First-principles data

Task: estimate the r2SCAN+rVV10 result for CsCuHg2Si2Te6 (P-1).
Answer: calculated min. direct gap 1.10 eV